At the r2SCAN level, an O vacancy near the Al2O3/In-terminated InP(001) interface (0.1 Å into the amorphous Al2O3 from interface 1, the upper cation-terminated (001) face of InP against Al2O3, at a site bonded to 1 Al + 2 In) (remark: one site in one model; includes a wider rearrangement of the stack; a charge may be bound only by the small cell; the same calculation in HSE06 missed its lab check) shows an effective correlation energy U (charge -1) of 0.30 eV.